| compound | space group | system | method | valence band maximum below the vacuum level [eV] |
|---|---|---|---|---|
| Ta₄W₂Re₂O₂₃ (0001) | R32, no. 155 | - | r2SCAN+rVV10 | 9.2 |
| BaMgH₃Cl (102) | Pnma, no. 62 | - | r2SCAN | 5.3 |
| CuAlTe₂ (110) | I4̄2d, no. 122 | - | r2SCAN+rVV10 | 5.2 |
| Sr₃PbSe₄ (100) | I4/mmm, no. 139 | - | r2SCAN+rVV10 | 4.3 |
| Be₆BN₄ (112̄0) | P3m1, no. 156 | - | r2SCAN | 3.2 |
| InGaTeO₆ (303̄2) | P321, no. 150 | - | r2SCAN | 7.5 |
| HgZn₄BeTe₆ (301) | C222, no. 21 | - | r2SCAN+rVV10 | 5.4 |
| Ba₃AgTeO₆Cl (001) | P2₁/m, no. 11 | - | r2SCAN | 4.1 |
| Cs₂ZrO₃ (010) | Cmce, no. 64 | - | r2SCAN+rVV10 | 3.8 |
| LuInF₆ (011̄2) | R3̄, no. 148 | - | r2SCAN | 9.3 |
| Ba₃SnGe₃Se (211) | Pnma, no. 62 | - | r2SCAN | 3.3 |
| NaAgBeGeO4 | Pc | (010) surface | r2SCAN | 5.0 |
| MoN₂ (100) | Fd3̄m, no. 227 | - | r2SCAN+rVV10 | 6.5 |
| ordered Sr₀.₅Ca₁.₅CdO₃ (131) | C2/m, no. 12 | - | r2SCAN | 4.4 |
| Sr₃AsI₃ (100) | I4₁32, no. 214 | - | r2SCAN | 4.3 |
| Zn3BN3 | P63/m | (11-20) surface | r2SCAN | 4.5 |